Calculated properties

compound & symmetry & system & functional & remark & volume [Å³/atom] \\
\hline
FeRu & P4/mmm & - & r2SCAN+rVV10 & doubtful & 11.8 \\
Al$_2$NbO$_8$Ta & Cm, no. 8 & +2% equibiaxial strain in (010) & MACE-MPA-0 (machine-learned potential) & - & 12.6 \\